First-principles data

compound, space group, case, observed, functional, remark, result
Mo7CrN8, "Cm, No. 8", -, -, PET-OMat-S (machine-learned potential), without LO-TO splitting, top zone-centre optical mode 612 1/cm
KLaO2, "R-3m, No. 166", biaxially strained by +2.4% in the (10-10) plane, -, GGA-PBE, doubtful, orientationally averaged effective hole mass (harmonic average) 1.436 m₀
HfTi2N3, "P-3m1, No. 164", -, -, PET-OMat-S (machine-learned potential), -, GH 147.3 GPa; VRH-averaged elastic modulus E 370.1 GPa; single-crystal elastic constant C11 434.5 GPa; single-crystal elastic constant C12 141.5 GPa; single-crystal elastic constant C13 174.6 GPa; single-crystal elastic constant C33 423.7 GPa
InGaN2, P3m1, -, -, GFN1-xTB (tight binding), without LO-TO splitting, top zone-centre optical mode 490 1/cm
Sc3Ga2N5, I4/mmm, on the lattice of Sc3In2N5, -, GGA-PBE, without LO-TO splitting, top zone-centre optical mode 570 1/cm
ordered Hf0.25Zr0.25Ti0.5O2, "Pm, No. 6", uniaxial strain ε = -1.5% along [010], -, MACE-MPA-0 (machine-learned potential), -, strain energy 1.040 meV atom⁻¹; uniaxial stress (tension positive) -2.036 GPa
RuNiSi2, "P2_1, No. 4", -, -, LDA, without LO-TO splitting, top zone-centre optical mode 446 1/cm
Pb2Cd3S4Se, Imm2, on the lattice of Pb2Zn3S4Se, -, GGA-PBEsol, -, orientationally averaged effective hole mass (harmonic average) 0.684 m₀
LuOI (lutetium oxide iodide), "P4/nmm, No. 129", biaxially strained by +2% in the (001) plane, -, MACE-MPA-0+D3(BJ) (machine-learned potential), -, strain energy 7.195 meV atom⁻¹; average in-plane stress (tensile positive) 2.537 GPa
TaMo2N3, P-3m1, -, -, GGA-PBE, -, DOS within ~0.2 eV of EF 0.567 states/eV per atom
Hf2Zr2TiO10, R-3m, -, -, r2SCAN+rVV10, -, calculated energy band gap 2.41 eV
Nb3ReS4Se4, P3m1, -, -, GFN1-xTB (tight binding), -, DOS within ~0.4 eV of EF 0.934 states/eV per atom
Ba2ZrTiO6, Pmm2, -, -, SevenNet-l3i5 (machine-learned potential), -, heat of formation -3.15 eV per atom
Hf2Au, "I4/mmm, No. 139", -, -, LDA, without LO-TO splitting, top zone-centre optical mode 170 1/cm
BaSrHf2O6, P4/mmm, +1% uniaxial strain along [110], -, GGA-PBEsol, -, orientationally averaged effective hole mass (harmonic average) 1.196 m₀; strain energy 1.101 meV atom⁻¹; uniaxial stress (tension positive) 2.515 GPa
Pb3SnSe2Te2, "Pmmm, No. 47", -, -, PET-MAD-S 1.6 (machine-learned potential), -, V/N 32.0 Å3/atom
RuPd2NiGe2, "P-4m2, No. 115", -, -, MACE-MPA-0 (machine-learned potential), -, V/N 14.8 Å3/atom
PbZrO3 (lead(II) zirconate), "P4mm, No. 99", biaxially strained by +2.4% in the (100) plane, -, rVV10, -, CBM effective mass 0.34 m₀
ordered GeS0.25Se0.75, "Pm, No. 6", biaxially strained by +2% in the (001) plane, -, HSE06@PBE, -, calculated smallest direct gap 1.630 eV
Cu2Cd2N, P4/mmm, -, -, GGA-PBEsol, -, DOS within ~0.2 eV of EF 0.368 states/eV per atom
Zr6Co7Al16, Fm-3m, +0.5% uniaxial strain along [001], -, EAM (force field), -, V/N 16.3 Å3/atom
LaNbO4, I41/a, +1.5% biaxial strain in the (001) plane, -, GGA-PBE, -, lowest zone-center optical phonon frequency (negative if imaginary) 99.09 1/cm
GaVS2Se2, "Pm, No. 6", -, -, PBE+D3(BJ), -, lattice parameter a 5.686 angstrom; b-axis length 3.304 angstrom; c lattice constant 6.225 angstrom; mass per unit volume 4.868 g/cm^3; average nearest-neighbor distance 2.392 angstrom; lattice parameter β (conventional cell) 90.84 degrees
MoV3O8, "C2/m, No. 12", -, -, GGA-PBEsol, -, V/N 10.0 Å3/atom
Ba2GeMoO6, P4/mmm, -, -, GGA-PBE, -, heat of formation -2.22 eV per atom
ordered Hf0.5Zr0.5Se2, "R-3m, No. 166", biaxially strained by +0.5% in the (0001) plane, -, GGA-PBEsol, -, V/N 21.2 Å3/atom
TiMoSe4, "P-3m1, No. 164", -, -, PBE+D3(BJ), -, mass per unit volume 6.273 g/cm^3; average nearest-neighbor distance 2.539 angstrom; lattice parameter a 3.355 angstrom; c lattice constant 24.97 angstrom; average distance from the Ti site to its 6 nearest neighbors 2.537 angstrom
SrHfSb6, "Cm, No. 8", -, -, GGA-PBE, -, V/N 29.1 Å3/atom
InAl5P6, Cm, -, -, GFN1-xTB (tight binding), -, lowest zone-center optical phonon frequency (negative if imaginary) 52.34 1/cm
ZrSiC2, "P3m1, No. 156", biaxially strained by +1.6% in the (0001) plane, -, r²SCAN, -, relative change in the (0001) interplanar spacing -0.796 %
rutile chromium(IV) oxide, -, -, saturation moment per atom = 0.67 μB (approximate), GGA-PBE, not the ground state, magnetic moment 0.00 Bohr magnetons per atom
spinel CdY2Se4, -, -, -, GGA-PBEsol, -, V/N 28.0 Å3/atom